- galena (PbS) (Fm-3m), Pt on Pb's site: HSE06 distance from the Pt atom to its nearest neighbour, S (charge +2) 2.43 Å, displacement of the Pt atom from the lattice site (charge +2) 0.01 Å, distance from the Pt atom to its nearest neighbour, S (charge 0) 2.39 Å, displacement of the Pt atom from the lattice site (charge 0) 0.01 Å, distance from the Pt atom to its nearest neighbour, S (charge -2) 2.29 Å, displacement of the Pt atom from the lattice site (charge -2) 1.74 Å